Computed values

Compound, Space group, System, expt., Functional, Remark, Result
LaInWO6, P312, -, -, PBEsol, -, electron effective mass m* 0.74 m₀
triclinic AlS₂, "P1̄, No. 2", -, -, r²SCAN+D3(BJ), -, GH 14.77 GPa; Young's modulus (Voigt–Reuss–Hill average) 36.68 GPa; Voigt-Reuss-Hill Poisson ratio ν_VRH 0.242
SbScSeTe2, R3m, -, -, r²SCAN+D3(BJ), -, ΔHf -0.89 eV atom⁻¹
tetragonal ZnSe, "P4₂/mnm, No. 136", -, "ZnSe (cubic ZnS type, F-43m): bulk modulus = 60 GPa (mean cation polyhedral modulus, equals crystal's by symmetry)", PBEsol, -, bulk modulus 60 GPa
orthorhombic PtTi, "Pnma, No. 62", -, -, HISS, doubtful: it includes the strain energy of another functional's geometry, energy difference ΔE with respect to the P213 phase -166.2 meV atom⁻¹
Ag3CuS2, I41/a, +0.8% biaxial strain in the (001) plane, "unstrained Ag3CuS2 (jalpaite, I41/amd): density = 6.827 g/cm³ (calculated from X-ray cell)", r2SCAN, -, a 9.276 Å; c-axis lattice parameter 10.81 Å; density ρ 6.443 g/cc; mean nearest-neighbour (NN) spacing 2.333 Å; shortest center-to-vertex distance in the Ag coordination polyhedron 2.425 Å; longest Ag bond length in the first coordination shell 2.858 Å
trigonal Ti₂NiF₉, "P3̄m1, No. 164", -, -, r2SCAN, -, electronic density of states near the Fermi level (within about 0.4 eV) 0.296 states/eV per atom; degree of spin polarisation around EF 90.83 %; maximum site-projected spin moment 1.775 μ_B
MoWPt4, C2/m, -0.8% biaxial strain in the (100) plane, -, r2SCAN, -, longest Pt bond length in the first coordination shell 2.815 Å; εzz (z normal to the (100) plane) 0.540 %
KNa2Pb2Cl8, P-1, -, -, PET-MAD-S 1.6 (machine-learned potential), -, ΔHf -1.58 eV atom⁻¹
B2 IrAl, Pm-3m, -, -, r2SCAN, -, electronic density of states near the Fermi level (within about 0.2 eV) 0.216 states/eV per atom; GH 110.1 GPa; Young's modulus (Voigt–Reuss–Hill average) 288.2 GPa; elastic stiffness c11 351.5 GPa; elastic stiffness c12 201.9 GPa; elastic stiffness c44 142.7 GPa
monoclinic ordered InSbSe₁.₅Te₁.₅, "P2/m, No. 10", -, -, LDA, -, calculated bandgap energy 0.00 eV
monoclinic Sc₂O₃, "C2/m, No. 12", "[001], [010] shear strain component = +1.2%", -, rigid-ion Morse (force field), -, strain energy 0.348 meV atom⁻¹; tangential stress 0.761 GPa
tetragonal SiSSe, "I4̄m2, No. 119", -, -, r²SCAN+D3(BJ), -, ΔHf -0.59 eV atom⁻¹
rhombohedral CuInSn₆, "R3̄, No. 148", -, -, optB88-vdW, -, calculated bandgap energy 0.00 eV
antifluorite Li₂Se, -, -, -, GW (G0W0 from PBE), -, calculated bandgap energy 4.47 eV
triclinic CuMoSe₄, "P1, No. 1", "P1 ordered phase, 50% dissimilar pairs", -, PBEsol, -, calculated bandgap energy 0.00 eV